First-principles data

SnSi5C6 (space group P3m1) was studied in PW91, where its reciprocal of the direction-averaged inverse hole effective mass equals 0.610 m_e.
Ga2Al2GeO8 (space group C2/m) (+2.4% strain along [001], no Poisson relaxation) was studied in GGA-PBE (remark: doubtful), where its reciprocal of the direction-averaged inverse hole effective mass equals 3.494 m_e.
Within GGA-PBE, Cu2PbO2 (space group C2/c) (remark: doubtful) is found to have a reciprocal of the direction-averaged inverse hole effective mass of 1.413 m_e.
Within GGA-PBE, ZnSiN2 (space group R-3m) is found to have a reciprocal of the direction-averaged inverse hole effective mass of 0.679 m_e, a G_VRH of 111.6 GPa, a Young's modulus E in the Hill approximation of 288.2 GPa, a C11 of 507.1 GPa and a C12 of 124.0 GPa.
Within GGA-PBE, YNbO4 (space group I-4m2) is found to have a reciprocal of the direction-averaged inverse hole effective mass of 2.946 m_e.
Ga2PAs (space group Cm) (-0.8% [001] uniaxial strain) was studied in GLLB-SC, where its reciprocal of the direction-averaged inverse hole effective mass equals 0.225 m_e.
Within GGA-PBE, In2GaAlO6 (space group P-6m2) (-1.6% [0001] uniaxial strain) (remark: doubtful) is found to have a reciprocal of the direction-averaged inverse hole effective mass of 1.797 m_e.
delafossite-type CuTaN2 ((10-10)-plane biaxial strain: -1.6%) was studied in RPBE+U, where its reciprocal of the direction-averaged inverse hole effective mass equals 0.314 m_e.
orthorhombic CsAgCl2 was studied in optB88-vdW, where its reciprocal of the direction-averaged inverse hole effective mass equals 1.414 m_e.
Within GGA-PBEsol, NaLiS2 (space group P63/mmc) (+1.6% uniaxial strain along [1-100], other dimensions held) is found to have a reciprocal of the direction-averaged inverse hole effective mass of 0.693 m_e, a ΔE vs. the undeformed cell of 0.729 meV per atom and a σ (uniaxial, tension positive) of 0.864 GPa.
Within GGA-PBEsol, Ag2LiCl2Br (space group P3m1) ((0001)-plane biaxial strain: -1.5%) is found to have a reciprocal of the direction-averaged inverse hole effective mass of 0.727 m_e, a ΔE vs. the undeformed cell of 1.218 meV per atom and an average in-plane stress (σxx + σyy)/2 (tensile > 0) of -0.593 GPa.
Within GGA-PBE, Tl6TeO6 (space group R-3) (+1.5% [1-100] uniaxial strain) is found to have a reciprocal of the direction-averaged inverse hole effective mass of 0.974 m_e, a ΔE vs. the undeformed cell of 0.130 meV per atom and a σ (uniaxial, tension positive) of 0.153 GPa.
Within GGA-PBE, CdZnSSe (space group P3m1) is found to have a reciprocal of the direction-averaged inverse hole effective mass of 0.306 m_e.
tetragonal PbTiO3 (space group P4mm) ((001)-plane biaxial strain: +0.5%) was studied in GGA-PBE (remark: doubtful: it relaxed to a cell whose proportions differ from the given one's by over 8%), where its reciprocal of the direction-averaged inverse hole effective mass equals 0.596 m_e, its ΔE vs. the undeformed cell equals 0.356 meV per atom and its average in-plane stress (σxx + σyy)/2 (tensile > 0) equals 0.787 GPa.
Within GGA-PBE, CuGaW2O8 (space group P2) ((010)-plane biaxial strain: +0.5%) (remark: doubtful) is found to have a reciprocal of the direction-averaged inverse hole effective mass of 3.371 m_e.
Ge3SiO8 (space group C2/m) was studied in DFT-LDA, where its reciprocal of the direction-averaged inverse hole effective mass equals 1.281 m_e.